[r2SCAN+rVV10] BaO(100) (Fm-3m) covered by GeSe(001) (Pnma), fit 2: ideal work of separation (W_sep) = 0.421 J m-2, shortest nearest-neighbor distance across the interface = 1.79 Å, interfacial dipole = 1.81 eV
[r2SCAN+rVV10] DyNiSb(110) (F-43m) covered by Sr2GeSe4(100) (Ama2): ideal work of separation (W_sep) = 1.39 J m-2, shortest nearest-neighbor distance across the interface = 2.42 Å, interfacial dipole = -0.415 eV
[r2SCAN+rVV10] Cd2GeAs4(100) (Pnma) covered by Bi2Te2Se(0001) (R-3m): ideal work of separation (W_sep) = 0.300 J m-2, shortest nearest-neighbor distance across the interface = 2.74 Å, interfacial dipole = -0.535 eV
[r2SCAN+rVV10] BaSnO3(110) (Pm-3m) covered by B2O3(10-11) (P3121), fit 2: ideal work of separation (W_sep) = 1.06 J m-2, shortest nearest-neighbor distance across the interface = 1.43 Å, interfacial dipole = 1.12 eV
[r2SCAN+rVV10] Ru(10-10) (P63/mmc) covered by MnSb(10-11) (P63/mmc): ideal work of separation (W_sep) = 3.34 J m-2, shortest nearest-neighbor distance across the interface = 2.34 Å, V_CPD = -1.30 eV
[r2SCAN+rVV10] Ca2AsI(0001) (R-3m) covered by Ag(111) (Fm-3m) (remark: this method failed a lab check: work of separation): ideal work of separation (W_sep) = 0.304 J m-2
[r2SCAN+rVV10] Immm Li2PdO2(011) on Pm-3m RbMnF3(111): ideal work of separation (W_sep) = 1.02 J m-2, shortest nearest-neighbor distance across the interface = 1.81 Å, interfacial dipole = -1.68 eV
[r2SCAN+rVV10] NiAl(110) in contact with Ga-terminated Ti2GaC(0001) (211 MAX type): separation work = 2.79 J m-2, adhesion work (no more than twice the surface energy of the metal) = 2.79 J m-2, contact angle θ = 66.7 degrees, interfacial distance = 2.10 Å